Computed values

CHCCHCCF2 adsorbed on Al/Cu-terminated θ-CuAl2(101) by optB88-vdW//rev-vdW-DF2 (remark: the same calculation in rev-vdW-DF2 missed its lab check on binding energies) → harmonic free energy of adsorption at 10 Pa (200 °C) -1.62 eV, harmonic free energy of adsorption at 10 Pa (300 °C) -1.30 eV, harmonic free energy of adsorption at 10 Pa (400 °C) -0.97 eV
SiFI3 adsorbed on Si-terminated ZrSi2(021) (axes c < a < b) by optB88-vdW//rev-vdW-DF2 (remark: the same calculation in rev-vdW-DF2 missed its lab check on binding energies; some starts fell apart, so it may be short-lived) → harmonic free energy of adsorption at 10 Pa (200 °C) 0.40 eV, harmonic free energy of adsorption at 10 Pa (300 °C) 0.66 eV, harmonic free energy of adsorption at 10 Pa (400 °C) 0.91 eV
SiH3CH2CHCH2 on Co/Si-terminated CoSi2(110) by optB88-vdW//rev-vdW-DF2 (remark: the same calculation in rev-vdW-DF2 missed its lab check on binding energies) → harmonic free energy of adsorption at 10 Pa (200 °C) -0.08 eV, harmonic free energy of adsorption at 10 Pa (300 °C) 0.21 eV, harmonic free energy of adsorption at 10 Pa (400 °C) 0.49 eV
cyclic CH2CH2CH2CH2CH2 adsorbed on the Pt(111) surface by rev-vdW-DF2 (remark: this method missed its lab check on binding energies) → harmonic free energy of adsorption at 10 Pa (200 °C) 0.50 eV, harmonic free energy of adsorption at 10 Pa (300 °C) 0.74 eV, harmonic free energy of adsorption at 10 Pa (400 °C) 0.98 eV